* CaFeAgP in P4/nmm: DFT (r2SCAN) Fe 3d PDOS per atom integrated over occupied states 6.9, centre of gravity of the occupied Fe 3d states with respect to the Fermi energy -2.90 eV, Ag 4d PDOS per atom integrated over occupied states 9.9, centre of gravity of the occupied Ag 4d states with respect to the Fermi energy -5.03 eV, P 3p PDOS per atom integrated over occupied states 4.3, centre of gravity of the occupied P 3p states with respect to the Fermi energy -4.19 eV
* Tl2USi4O12 in C2/c: DFT (r2SCAN) U 5f PDOS per atom integrated over occupied states 2.5, band center ε_5f − E_VBM of occupied U states -1.64 eV, Si 3p PDOS per atom integrated over occupied states 0.9, band center ε_3p − E_VBM of occupied Si states -5.05 eV, O 2p PDOS per atom integrated over occupied states 5.0, band center ε_2p − E_VBM of occupied O states -2.85 eV
* Mn2CoZnN in P4/mmm: DFT (r2SCAN) Mn 3d PDOS per atom integrated over occupied states 5.6, centre of gravity of the occupied Mn 3d states with respect to the Fermi energy -2.98 eV, Co 3d PDOS per atom integrated over occupied states 7.8, centre of gravity of the occupied Co 3d states with respect to the Fermi energy -2.24 eV, Zn 3d PDOS per atom integrated over occupied states 10, centre of gravity of the occupied Zn 3d states with respect to the Fermi energy -7.59 eV
* Sn3Te2S in C2/c: r²SCAN+rVV10 Sn 5s PDOS per atom integrated over occupied states 1.9, centre of gravity of the occupied Sn 5s states with respect to the Fermi energy -6.58 eV, Sn 5p PDOS per atom integrated over occupied states 1.9, Te 5s PDOS per atom integrated over occupied states 1.8, centre of gravity of the occupied Te 5s states with respect to the Fermi energy -11.87 eV, Te 5p PDOS per atom integrated over occupied states 4.3
* Mg2Au4Ga in C2/m: DFT (r2SCAN) Au 5d PDOS per atom integrated over occupied states 9.7, centre of gravity of the occupied Au 5d states with respect to the Fermi energy -4.91 eV, Ga 4s PDOS per atom integrated over occupied states 1.5, centre of gravity of the occupied Ga 4s states with respect to the Fermi energy -6.86 eV, Ga 4p PDOS per atom integrated over occupied states 2.9, centre of gravity of the occupied Ga 4p states with respect to the Fermi energy -4.05 eV
* Eu2(SO4)3 in R-3c: DFT (r2SCAN) Eu 5d PDOS per atom integrated over occupied states 1.1, band center ε_5d − E_VBM of occupied Eu states -4.12 eV, Eu 4f PDOS per atom integrated over occupied states 6.2, band center ε_4f − E_VBM of occupied Eu states -0.97 eV, S 3p PDOS per atom integrated over occupied states 1.2, band center ε_3p − E_VBM of occupied S states -6.14 eV
* Ga6(BO3)5F3 in P6_3/m: DFT (r2SCAN) O 2p PDOS per atom integrated over occupied states 4.9, band center ε_2p − E_VBM of occupied O states -2.60 eV, F 2p PDOS per atom integrated over occupied states 5.5, band center ε_2p − E_VBM of occupied F states -2.75 eV
* MoO2 (molybdenum dioxide) in Pnma: r²SCAN+U Mo 4d PDOS per atom integrated over occupied states 3.7, centre of gravity of the occupied Mo 4d states with respect to the Fermi energy -4.21 eV, O 2p PDOS per atom integrated over occupied states 4.9, centre of gravity of the occupied O 2p states with respect to the Fermi energy -4.74 eV